formula	method	remark	result
gamma′-AlPt3	DFT-r2SCAN	-	average volume per atom 14.7 Å³ per atom
P4/mmm MnPt(001) on P4/nmm AgLaOS(001)	r²SCAN+rVV10	-	shortest film–substrate distance 2.79 angstrom; interface dipole Δ 1.05 eV
Ibam V6Si5(010) on P63/mmc Mg(10-11)	r²SCAN+rVV10	-	work of separation 2.34 J m-2; shortest film–substrate distance 2.65 angstrom; contact potential difference 0.927 eV
Ag(100) [Fm-3m] on PbZrO3(001) [Pbam]	r²SCAN+rVV10 with HSE06 band edges	this method failed a lab check: a barrier's change between two metals on one substrate	Schottky barrier to the conduction band 0.973 eV; Schottky barrier to the valence band 2.56 eV
LaGaO3/AgTaO3 heterojunction grown on SrTiO3(001)	a dielectric-dependent hybrid + SOC	-	barrier height for holes going from LaGaO3 to AgTaO3 -0.674 eV; calculated band gap of LaGaO3 5.78 eV; calculated band gap of AgTaO3 3.28 eV
interface between amorphous Hf0.5Si0.5O1.22N0.52 and GaN	r²SCAN with hybrid band edges	a learned potential made the glass; this method failed a lab check: barrier for electrons	conduction band offset (barrier for electrons) 2.20 eV
I4/mmm Ca2ZnN2(001) on R-3 MgTiO3(0001), fit 2	r²SCAN+rVV10 with HSE06 band edges	-	barrier height for holes going from Ca2ZnN2 to MgTiO3 4.23 eV; barrier height for electrons going from MgTiO3 to Ca2ZnN2 0.559 eV
1L-PtSe2/1L-HfNBr	HSE06 with r²SCAN's spin-orbit shift	-	calculated band gap of HfNBr 2.97 eV; calculated band gap of PtSe2 1.74 eV